Simulation summary

Si(111), with one H on each top Si atom, etch step (*Si)3SiH + HF(g) + NH3(g) → (*Si)3SiF + H2(g) + NH3(g) (HF replacing H, with NH3 as the proton's relay), 1.15 nm² cell; ωB97M-V//r²SCAN+rVV10 with a CCSD(T) cluster correction (remark: not checked against measurements); total adsorption energy of both molecules before reaction, negative if bound: -0.74 eV; reaction energy from the separated reactants to the separated products: -0.91 eV; final-state energy before desorption, relative to the separated reactants: -1.13 eV; total desorption energy of both volatile products: 0.22 eV
amorphous multicomponent oxide with In, Ga and Zn cations in a mole ratio of 2:1:2, nearest metal to an H on metal at an O vacancy holding one H (charge +1); r2SCAN (remark: such values missed their lab check; a learned potential made the glass); arithmetic mean of the unsigned ⁷¹Ga quadrupole couplings C_Q (eQV_zz/h) at 6 such gallium sites: 16.0 MHz; magnitude of the weakest ⁷¹Ga NMR quadrupolar coupling C_Q among 6 such Ga sites: 7.0 MHz; maximum absolute ⁷¹Ga quadrupolar coupling constant C_Q among 6 sites where that atom is Ga: 26.0 MHz; site-to-site variation (1σ) in the magnitude of the ⁷¹Ga nuclear quadrupole coupling constant C_Q among 6 gallium sites: 6.5 MHz
dissociative electron attachment to gas-phase MoFCl2 yielding MoCl2⁻ + F; B2GP-PLYP-D3(BJ)//ωB97X-D3(BJ) (remark: not checked against measurements); 0 K thermochemical threshold energy: 2.86 eV
monoclinic Nb6C5, DFT-r2SCAN optimised structure, c_0 < a_0 < b_0; LAK; Fermi velocity averaged over the Fermi surface: 4.73 ×10⁵ m/s